DFT results

At the rVV10 level, ordered TaSe₀.₇₅S₁.₂₅ [Cm, #8] (ordered Cm structure with 58% unlike-atom pairs) shows a density of states within about 0.4 eV of the Fermi level of 0.483 states/eV per atom.
According to DFT-r2SCAN, Fe2AgS4 [Fd-3m] (remark: not the ground state) has a density of states within about 0.4 eV of the Fermi level of 0.516 states/eV per atom, a spin polarisation near the Fermi level of -62.27 % and a largest spin moment on one atom of 1.667 μB.
According to SOGGA, Y7Ni2TeSe [Imm2] has a density of states within about 0.4 eV of the Fermi level of 0.934 states/eV per atom.
At the DFT-r2SCAN level, SnGe₃Si₁₀ [R3m, #160] (-2% (0001) biaxial strain) shows a density of states within about 0.4 eV of the Fermi level of 0.094 states/eV per atom, an energy relative to the unstrained cell of 11.29 meV/atom and a mean in-plane stress, positive in tension of -4.110 GPa.
At the DFT-PBEsol level, Cu₄SiGeTe₆ [Cm, #8] (-1.6% (100) biaxial strain) shows a density of states within about 0.4 eV of the Fermi level of 0.226 states/eV per atom, an energy relative to the unstrained cell of 4.721 meV/atom and a mean in-plane stress, positive in tension of -1.882 GPa.
At the DFT-PBEsol level, FeCu₂ [P2₁/m, #11] (lattice fixed to that of FeIr₂) shows a density of states within about 0.4 eV of the Fermi level of 1.121 states/eV per atom and a largest spin moment on one atom of 2.804 μB.
According to SOGGA, V₂Co₄PtGeSi₄ [I4mm, #107] has a density of states within about 0.4 eV of the Fermi level of 0.698 states/eV per atom, a spin polarisation near the Fermi level of 8.10 % and a largest spin moment on one atom of 0.445 μB.
At the DFT-PBEsol level, UPd₂Sn₂ [I4/mmm, #139] shows a density of states within about 0.4 eV of the Fermi level of 1.798 states/eV per atom and a largest spin moment on one atom of 2.434 μB.